## Au2InGaO4 (P-3m1), temperature: 600, carriers: holes, doping: 19
AMSET, without screening, in r2SCAN with spin-orbit coupling results
Seebeck coefficient with 10¹⁹ holes per cm³ at 600 K by AMSET: 4 μV/K

## Sb2Te2S (R-3m)
AMSET without the carriers' screening of phonons (r2SCAN's bands fitted to HSE06's, with spin-orbit coupling) results
Seebeck coefficient with 10¹⁹ holes per cm³ at 600 K by AMSET: 198 μV/K
rate at which polar phonons scatter holes in the pure crystal at 600 K: 61.6 per ps
share of polar phonons in the pure crystal's scattering of holes at 600 K: 95 %
conductivity with 10¹⁹ holes per cm³ at 600 K by AMSET: 164 S/cm

## Li2PbGeS4 (I-42m), temperature: 600, bands: hse06, carriers: holes, doping: 19
AMSET without the carriers' screening of phonons (r2SCAN's bands fitted to HSE06's, with spin-orbit coupling) results
Seebeck coefficient with 10¹⁹ holes per cm³ at 600 K by AMSET: 497 μV/K
peak power factor with holes at 600 K by AMSET: 10.9 μW/(cm K²)
peak power factor with holes at 600 K by AMSET along the best axis: 13.1 μW/(cm K²)
ratio of the best axis's peak power factor with holes at 600 K by AMSET to the worst axis's at that doping: 2.0
peak figure of merit with holes at 600 K for an assumed lattice: 0.52

## 2H-SnS2 (P-3m1)
AMSET without the carriers' screening of phonons (r2SCAN's bands fitted to HSE06's, with spin-orbit coupling) results
Seebeck coefficient with 10¹⁹ holes per cm³ at 600 K by AMSET: 487 μV/K
rate at which polar phonons scatter holes in the pure crystal at 600 K: 254.4 per ps
share of polar phonons in the pure crystal's scattering of holes at 600 K: 83 %
conductivity with 10¹⁹ holes per cm³ at 600 K by AMSET: 8 S/cm

## Cu2InGaTeS3 (P1), temperature: 600, bands: hse06, carriers: holes, doping: 19
AMSET without the carriers' screening of phonons (r2SCAN's bands fitted to HSE06's, without spin-orbit coupling) results
Seebeck coefficient with 10¹⁹ holes per cm³ at 600 K by AMSET: 479 μV/K
peak power factor with holes at 600 K by AMSET: 27.5 μW/(cm K²)
peak power factor with holes at 600 K by AMSET along the best axis: 29.1 μW/(cm K²)
ratio of the best axis's peak power factor with holes at 600 K by AMSET to the worst axis's at that doping: 1.1
peak figure of merit with holes at 600 K for an assumed lattice: 0.90

## rhombohedral bismuth telluride (R-3m)
AMSET without the carriers' screening of phonons (r2SCAN's bands fitted to HSE06's, with spin-orbit coupling) results
Seebeck coefficient with 10¹⁹ holes per cm³ at 600 K by AMSET: -16 μV/K
rate at which polar phonons scatter holes in the pure crystal at 600 K: 117.7 per ps
share of polar phonons in the pure crystal's scattering of holes at 600 K: 80 %

## Ga4GeSb2Te (I-42m)
AMSET without the carriers' screening of phonons (r2SCAN's bands fitted to HSE06's, with spin-orbit coupling) results
Seebeck coefficient with 10¹⁹ holes per cm³ at 600 K by AMSET: 319 μV/K
rate at which polar phonons scatter holes in the pure crystal at 600 K: 19.9 per ps
share of polar phonons in the pure crystal's scattering of holes at 600 K: 80 %
conductivity with 10¹⁹ holes per cm³ at 600 K by AMSET: 216 S/cm

## zinc-blende GeSi
AMSET without the carriers' screening of phonons (r2SCAN's bands fitted to HSE06's, with spin-orbit coupling) results
Seebeck coefficient with 10¹⁹ holes per cm³ at 600 K by AMSET: 380 μV/K
rate at which polar phonons scatter holes in the pure crystal at 600 K: 0 per ps
share of polar phonons in the pure crystal's scattering of holes at 600 K: 0.00 %
conductivity with 10¹⁹ holes per cm³ at 600 K by AMSET: 454 S/cm

## Cd3Te2Se (Imm2), temperature: 600, bands: hse06, carriers: holes, doping: 19
AMSET without the carriers' screening of phonons (r2SCAN's bands fitted to HSE06's, with spin-orbit coupling) results
Seebeck coefficient with 10¹⁹ holes per cm³ at 600 K by AMSET: 376 μV/K
peak power factor with holes at 600 K by AMSET: 10.2 μW/(cm K²)
peak power factor with holes at 600 K by AMSET along the best axis: 13.1 μW/(cm K²)
ratio of the best axis's peak power factor with holes at 600 K by AMSET to the worst axis's at that doping: 1.7
peak figure of merit with holes at 600 K for an assumed lattice: 0.42

## Mg4TeSe2S (Pmn2_1), temperature: 600, bands: hse06, carriers: holes, doping: 19
AMSET without the carriers' screening of phonons (r2SCAN's bands fitted to HSE06's, with spin-orbit coupling) results
Seebeck coefficient with 10¹⁹ holes per cm³ at 600 K by AMSET: 520 μV/K
peak power factor with holes at 600 K by AMSET: 2.0 μW/(cm K²)
peak power factor with holes at 600 K by AMSET along the best axis: 2.8 μW/(cm K²)
ratio of the best axis's peak power factor with holes at 600 K by AMSET to the worst axis's at that doping: 1.8
peak figure of merit with holes at 600 K for an assumed lattice: 0.12

## MgZnS2 (I-42d), temperature: 600, bands: hse06, carriers: holes, doping: 19
AMSET without the carriers' screening of phonons (r2SCAN's bands fitted to HSE06's, with spin-orbit coupling) results
Seebeck coefficient with 10¹⁹ holes per cm³ at 600 K by AMSET: 521 μV/K
peak power factor with holes at 600 K by AMSET: 13.6 μW/(cm K²)
peak power factor with holes at 600 K by AMSET along the best axis: 14.4 μW/(cm K²)
ratio of the best axis's peak power factor with holes at 600 K by AMSET to the worst axis's at that doping: 1.1
peak figure of merit with holes at 600 K for an assumed lattice: 0.53

## CuGaTeS (I2_12_12_1), temperature: 600, bands: hse06, carriers: holes, doping: 19
AMSET without the carriers' screening of phonons (r2SCAN's bands fitted to HSE06's, with spin-orbit coupling) results
Seebeck coefficient with 10¹⁹ holes per cm³ at 600 K by AMSET: 340 μV/K
peak power factor with holes at 600 K by AMSET: 21.8 μW/(cm K²)
peak power factor with holes at 600 K by AMSET along the best axis: 27.8 μW/(cm K²)
ratio of the best axis's peak power factor with holes at 600 K by AMSET to the worst axis's at that doping: 2.7
peak figure of merit with holes at 600 K for an assumed lattice: 0.61

## Zn4Se3S (P-43m), temperature: 600, bands: hse06, carriers: holes, doping: 19
AMSET without the carriers' screening of phonons (r2SCAN's bands fitted to HSE06's, with spin-orbit coupling) results
Seebeck coefficient with 10¹⁹ holes per cm³ at 600 K by AMSET: 412 μV/K
peak power factor with holes at 600 K by AMSET: 11.7 μW/(cm K²)
peak power factor with holes at 600 K by AMSET along the best axis: 11.7 μW/(cm K²)
ratio of the best axis's peak power factor with holes at 600 K by AMSET to the worst axis's at that doping: 1.0
peak figure of merit with holes at 600 K for an assumed lattice: 0.46